Relaxed structures from a DFT study of N(CH3)2 adsorbed on Al-terminated Ni2Al3(10-11)

They can include metastable forms and reference structures, such as a clean host or a free molecule. Learned potentials proposed many of the starting structures, and made any amorphous part.

A slab (Al60C2H6NNi30), relaxed in rev-vdW-DF2 with the first 50 atoms held:
99
Lattice="11.7163 0 0 -5.5533 10.3166 0 0 0 25" pbc="T T F"
Al 5.361 1.13 6
Al 1.908 3.193 6
Al -1.546 5.256 6
Al 6.716 7.32 6
Al 3.262 9.383 6
Al 2.685 0.572 6.107
Al 8.154 1.882 6.054
Al -0.769 2.635 6.107
Al 4.7 3.946 6.054
Al 7.493 4.698 6.107
Al 1.246 6.009 6.054
Al 4.039 6.762 6.107
Al -2.208 8.072 6.054
Al 0.585 8.825 6.107
Al 6.055 10.136 6.054
Ni 9.837 0.777 7.418
Ni 6.383 2.841 7.418
Ni 2.929 4.904 7.418
Ni -0.524 6.967 7.418
Ni -3.978 9.031 7.418
Ni 7.162 0.221 7.528
Ni 3.708 2.284 7.528
Ni 0.254 4.348 7.528
Ni -3.2 6.411 7.528
Ni 5.063 8.474 7.528
Al 2.598 0.427 8.839
Al -0.856 2.49 8.839
Al 7.407 4.553 8.839
Al 3.953 6.617 8.839
Al 0.499 8.68 8.839
Al 5.391 1.179 8.892
Al 8.184 1.932 8.946
Al 1.937 3.243 8.892
Al 4.73 3.995 8.946
Al -1.517 5.306 8.892
Al 1.276 6.059 8.946
Al 6.746 7.369 8.892
Al -2.178 8.122 8.946
Al 3.292 9.433 8.892
Al 6.085 10.185 8.946
Ni 7.074 0.074 10.257
Ni 3.62 2.138 10.257
Ni 0.166 4.201 10.257
Ni -3.287 6.264 10.257
Ni 4.975 8.328 10.257
Ni 0.945 1.582 10.366
Ni 9.207 3.645 10.366
Ni 5.753 5.708 10.366
Ni 2.299 7.771 10.366
Ni -1.155 9.835 10.366
Al 8.115 1.816 11.626
Al 4.671 3.866 11.636
Al -2.257 7.998 11.646
Al 2.6 0.42 11.691
Al 1.99 3.288 11.71
Al 7.422 4.558 11.719
Al 1.182 5.919 11.658
Al 3.99 6.66 11.736
Al 0.5 8.694 11.706
Al 3.305 9.498 11.709
Al 5.991 10.03 11.692
Al 5.415 1.213 11.794
Al -0.836 2.551 11.758
Al -1.51 5.349 11.79
Al 6.782 7.409 11.783
Ni 0.831 1.428 13.137
Ni 9.904 0.835 13.188
Ni 2.965 4.984 13.222
Ni 5.639 5.524 13.234
Ni 2.21 7.596 13.156
Ni -1.266 9.625 13.237
Ni 6.438 2.934 13.289
Ni 9.106 3.422 13.303
Ni -0.479 7.049 13.292
Ni -3.963 9.156 13.342
Al 7.965 1.475 14.322
Al 1.76 3.267 14.346
Al 3.432 9.275 14.348
Al 2.752 0.739 14.372
Al 4.469 3.612 14.383
Al 7.605 4.902 14.426
Al -2.473 7.661 14.377
Al 0.71 8.941 14.431
Al 5.353 1.106 14.516
Al -1.409 5.124 14.491
Al 1.161 5.864 14.49
Al 6.527 7.442 14.479
Al 3.995 6.7 14.554
Al -0.795 2.468 14.701
Al 5.979 10.15 14.706
N -0.485 1.148 16.261
H 9.165 0.688 16.567
H 1.578 1.607 16.583
C 10.074 0.907 17.149
C 0.66 1.411 17.158
H 10.26 0.044 17.812
H 0.845 0.542 17.815
H 9.878 1.793 17.777
H 0.467 2.293 17.794

A slab (Al60C2H6NNi30), relaxed in rev-vdW-DF2 with the first 50 atoms held:
99
Lattice="11.7163 0 0 -5.5533 10.3166 0 0 0 25" pbc="T T F"
Al 5.361 1.13 6
Al 1.908 3.193 6
Al -1.546 5.256 6
Al 6.716 7.32 6
Al 3.262 9.383 6
Al 2.685 0.572 6.107
Al 8.154 1.882 6.054
Al -0.769 2.635 6.107
Al 4.7 3.946 6.054
Al 7.493 4.698 6.107
Al 1.246 6.009 6.054
Al 4.039 6.762 6.107
Al -2.208 8.072 6.054
Al 0.585 8.825 6.107
Al 6.055 10.136 6.054
Ni 9.837 0.777 7.418
Ni 6.383 2.841 7.418
Ni 2.929 4.904 7.418
Ni -0.524 6.967 7.418
Ni -3.978 9.031 7.418
Ni 7.162 0.221 7.528
Ni 3.708 2.284 7.528
Ni 0.254 4.348 7.528
Ni -3.2 6.411 7.528
Ni 5.063 8.474 7.528
Al 2.598 0.427 8.839
Al -0.856 2.49 8.839
Al 7.407 4.553 8.839
Al 3.953 6.617 8.839
Al 0.499 8.68 8.839
Al 5.391 1.179 8.892
Al 8.184 1.932 8.946
Al 1.937 3.243 8.892
Al 4.73 3.995 8.946
Al -1.517 5.306 8.892
Al 1.276 6.059 8.946
Al 6.746 7.369 8.892
Al -2.178 8.122 8.946
Al 3.292 9.433 8.892
Al 6.085 10.185 8.946
Ni 7.074 0.074 10.257
Ni 3.62 2.138 10.257
Ni 0.166 4.201 10.257
Ni -3.287 6.264 10.257
Ni 4.975 8.328 10.257
Ni 0.945 1.582 10.366
Ni 9.207 3.645 10.366
Ni 5.753 5.708 10.366
Ni 2.299 7.771 10.366
Ni -1.155 9.835 10.366
Al 1.211 5.922 11.624
Al -2.268 7.991 11.626
Al 6 10.057 11.619
Al 2.6 0.43 11.677
Al 8.106 1.798 11.656
Al -0.838 2.534 11.745
Al 4.638 3.862 11.654
Al 7.425 4.572 11.732
Al -1.494 5.365 11.727
Al 3.967 6.628 11.722
Al 0.523 8.714 11.703
Al 5.413 1.224 11.766
Al 1.952 3.267 11.829
Al 6.762 7.402 11.772
Al 3.316 9.471 11.771
Ni 0.825 1.401 13.169
Ni 5.644 5.502 13.222
Ni -0.487 7.078 13.195
Ni 2.187 7.579 13.198
Ni -3.924 9.097 13.242
Ni -1.261 9.653 13.168
Ni 9.883 0.857 13.283
Ni 6.418 2.913 13.283
Ni 9.105 3.442 13.251
Ni 2.973 4.969 13.307
Al 1.035 5.722 14.34
Al 5.867 9.794 14.344
Al 2.743 0.661 14.375
Al 7.997 1.619 14.449
Al 4.493 3.617 14.432
Al -1.545 5.247 14.388
Al -2.358 7.8 14.402
Al 5.381 1.071 14.474
Al 7.531 4.736 14.503
Al 4.085 6.836 14.467
Al 6.734 7.272 14.481
Al 0.598 8.852 14.469
Al 3.214 9.366 14.471
Al -0.748 2.623 14.581
Al 1.83 3.146 14.658
N 0.442 2.789 16.21
H 0.865 0.695 16.325
H 0.05 4.821 16.71
C 0.645 1.548 16.988
C 0.203 3.852 17.208
H -0.257 1.302 17.578
H 1.496 1.655 17.683
H -0.693 3.632 17.814
H 1.068 3.942 17.888

A slab (Al60C2H6NNi30), relaxed in rev-vdW-DF2 with the first 50 atoms held:
99
Lattice="11.7163 0 0 -5.5533 10.3166 0 0 0 25" pbc="T T F"
Al 5.361 1.13 6
Al 1.908 3.193 6
Al -1.546 5.256 6
Al 6.716 7.32 6
Al 3.262 9.383 6
Al 2.685 0.572 6.107
Al 8.154 1.882 6.054
Al -0.769 2.635 6.107
Al 4.7 3.946 6.054
Al 7.493 4.698 6.107
Al 1.246 6.009 6.054
Al 4.039 6.762 6.107
Al -2.208 8.072 6.054
Al 0.585 8.825 6.107
Al 6.055 10.136 6.054
Ni 9.837 0.777 7.418
Ni 6.383 2.841 7.418
Ni 2.929 4.904 7.418
Ni -0.524 6.967 7.418
Ni -3.978 9.031 7.418
Ni 7.162 0.221 7.528
Ni 3.708 2.284 7.528
Ni 0.254 4.348 7.528
Ni -3.2 6.411 7.528
Ni 5.063 8.474 7.528
Al 2.598 0.427 8.839
Al -0.856 2.49 8.839
Al 7.407 4.553 8.839
Al 3.953 6.617 8.839
Al 0.499 8.68 8.839
Al 5.391 1.179 8.892
Al 8.184 1.932 8.946
Al 1.937 3.243 8.892
Al 4.73 3.995 8.946
Al -1.517 5.306 8.892
Al 1.276 6.059 8.946
Al 6.746 7.369 8.892
Al -2.178 8.122 8.946
Al 3.292 9.433 8.892
Al 6.085 10.185 8.946
Ni 7.074 0.074 10.257
Ni 3.62 2.138 10.257
Ni 0.166 4.201 10.257
Ni -3.287 6.264 10.257
Ni 4.975 8.328 10.257
Ni 0.945 1.582 10.366
Ni 9.207 3.645 10.366
Ni 5.753 5.708 10.366
Ni 2.299 7.771 10.366
Ni -1.155 9.835 10.366
Al 8.125 1.803 11.636
Al 1.198 5.935 11.646
Al 6.015 10.069 11.627
Al 5.444 1.224 11.71
Al -0.841 2.494 11.717
Al 4.636 3.856 11.658
Al 7.443 4.597 11.735
Al 3.954 6.63 11.705
Al 6.759 7.435 11.709
Al -2.271 7.966 11.692
Al 0.5 8.672 11.689
Al 2.618 0.487 11.756
Al 1.944 3.285 11.79
Al -1.48 5.345 11.784
Al 3.315 9.467 11.794
Ni -1.268 9.681 13.135
Ni 6.419 2.922 13.222
Ni 9.093 3.461 13.234
Ni 5.664 5.534 13.155
Ni 2.187 7.562 13.236
Ni -3.911 9.089 13.188
Ni 9.892 0.872 13.29
Ni 0.843 1.359 13.301
Ni 2.976 4.986 13.293
Ni -0.509 7.093 13.343
Al 5.214 1.204 14.345
Al 6.887 7.211 14.349
Al 5.866 9.728 14.323
Al 7.922 1.548 14.384
Al -0.656 2.842 14.424
Al 0.98 5.596 14.376
Al 4.163 6.878 14.43
Al 0.653 8.994 14.369
Al 2.047 3.06 14.49
Al 4.616 3.801 14.492
Al -1.737 5.38 14.48
Al 3.255 9.359 14.516
Al 7.449 4.636 14.554
Al 2.66 0.407 14.699
Al -2.283 8.087 14.707
N -2.586 9.406 16.259
H -4.65 8.944 16.563
H -0.521 9.863 16.578
C -3.744 9.168 17.147
C -1.439 9.668 17.154
H 3.923 0.234 17.79
H -3.557 8.31 17.815
H -1.254 8.799 17.81
H -3.943 10.058 17.771
